DFT results

- F/TiN(100) at a coverage of 1.4 atoms/nm² on the initially bare surface, recoil ejection of F from the surface, kick along the outward normal to the F atom, which has 1 F-Ti bond to the surface and is outermost, 0.71 nm² cell at 0 K, one trajectory after a recoil of 6.416 eV: r2SCAN molecular dynamics (remark: the fragment may still share charge with the slab where its flight was stopped) magnetic moment within the F's atomic spheres (at 6.9 fs) 0.00 μB, magnetic moment within the F's atomic spheres (at 14.78 fs) 0.00 μB, magnetic moment within the F's atomic spheres (at 22.28 fs) 0.00 μB, magnetic moment within the F's atomic spheres (at 32.41 fs) 0.19 μB, magnetic moment within the F's atomic spheres (at 43.48 fs) 0.28 μB
- amorphous InGaZnO_x (In/Ga/Zn molar ratio 5/1/6), Zn atom (bonded to 4 O; 3.58 Å from the defect) at an O vacancy holding one H (charge +1; as H on metal; the missing O was bonded to 1 In, 1 Ga and 1 Zn; nearest metals Ga at 1.8 Å, In at 2.0 Å, Zn at 2.8 Å, In at 3.4 Å and Zn at 3.7 Å): r²SCAN (remark: such values missed their lab check; a learned potential made the glass) quadrupole coupling C_Q of ⁶⁷Zn 18.5 MHz, field-gradient asymmetry η 0.27